DFT results

AgZn4In [F-43m], Cd substituting for Zn, 1 in 16 / DFT (PBEsol) (remark: doubtful) / ΔE_sub 0.1 eV
Zn2GeO4 [I41/amd, tetragonal], point defect In_Ge, 1 in 4 / r2SCAN meta-GGA / ΔE_sub 2.2 eV
TaNbIn [I4mm, tetragonal], point defect Pb_In, 1 in 9 / PET-MAD-S 1.6 (machine-learned potential) / ΔE_sub 0.6 eV
chalcopyrite CdSnAs2 [I-42d], Li substituting for Cd, 1 in 8 / HSE06 hybrid DFT (remark: doubtful) / ΔE_sub 0.3 eV
Cd5HgSe3Te3 [P3m1], I substituting for Se (site 1 of 3), 1 in 9 / PET-OMAD-S (machine-learned potential) / ΔE_sub 0.3 eV
ordered In0.75Al0.25P0.5As0.5 [Amm2, orthorhombic], point defect Ga_In (site 2 of 2), 1 in 12 / r2SCAN meta-GGA / ΔE_sub -0.2 eV
MgSc3Pt2 [Pmc21, orthorhombic], point defect Ti_Sc (site 1 of 3), 1 in 12 / PET-MAD-S 1.6 (machine-learned potential) / ΔE_sub 0.8 eV
Pd2Si [P31m, trigonal], point defect Sb_Si (site 2 of 2), 1 in 9 / r2SCAN meta-GGA / ΔE_sub 0.7 eV
TiHf5NbC7 [Cm, monoclinic], point defect B_C (site 2 of 7), 1 in 21 / DFT (PBEsol) / ΔE_sub 0.8 eV
K2NiF4-type Ca2SiO4, point defect Pt_Ca, 1 in 10 / MS0 (remark: doubtful: it includes the strain energy of another functional's geometry) / ΔE_sub 9.3 eV
Ta3MoAs4P4 [Cm, monoclinic], point defect Nb_Ta (next to 5 As, 3 P and 3 Ta), 1 in 9 / DFT (PBEsol) / ΔE_sub -0.2 eV
Ti2Ru4PtAl3 [Cm, monoclinic], point defect Zn_Al (next to 3 Al, 8 Ru and 3 Ti), 1 in 9 / r2SCAN meta-GGA / ΔE_sub 1.8 eV
Pb3O4 [P42/mbc, tetragonal], point defect Al_Pb (3-fold site), 1 in 12 / DFT (PBEsol) / ΔE_sub -3.1 eV
SnGe9Si2 [Cm, monoclinic], point defect Bi_Ge (site 4 of 9), 1 in 27 / DFT-LDA / ΔE_sub 1.3 eV
ZrMoS4 [P-3m1, trigonal], point defect Br_S (site 4 of 4), 1 in 32 / DFT-LDA (remark: doubtful: it includes the strain energy of another functional's geometry) / ΔE_sub 0.7 eV
TiS2 [I41/amd, tetragonal], point defect Pd_Ti, 1 in 8 / PET-MAD-S 1.6 (machine-learned potential) / ΔE_sub 4.1 eV
V2O3F3 [P1, triclinic], point defect Nb_V (site 1 of 4), 1 in 12 / HSE06 hybrid DFT / ΔE_sub -1.5 eV
pyrochlore-type In2Si2O7, point defect Nb_Si, 1 in 8 / DFT-LDA (remark: doubtful: it includes the strain energy of another functional's geometry) / ΔE_sub 2.5 eV
Fe7Ni [P4/mmm, tetragonal], point defect Co_Ni, 1 in 4 / PET-OMat-S (machine-learned potential) / ΔE_sub 0.1 eV
Fe7GaN2 [Fm-3m, cubic], point defect S_N, 1 in 8 / mBEEF (remark: doubtful: it includes the strain energy of another functional's geometry) / ΔE_sub 2.0 eV
Rh2Ga2Ge [P-3m1, trigonal], point defect Al_Ga, 1 in 12 / HSE06 hybrid DFT / ΔE_sub -0.6 eV
Ca2MgZn4Al3 [C222], Ni substituting for Al (5-fold site), 1 in 9 / PET-OMat-S (machine-learned potential) / ΔE_sub 0.3 eV
WC-type NbN [P-6m2], Lu substituting for Nb, 1 in 18 / r2SCAN+SOC (remark: doubtful: it includes the strain energy of another functional's geometry) / ΔE_sub 0.7 eV
La2Ir4InAs3 [P-4m2], Si substituting for As (8-fold site), 1 in 12 / HSE06 hybrid DFT / ΔE_sub -0.1 eV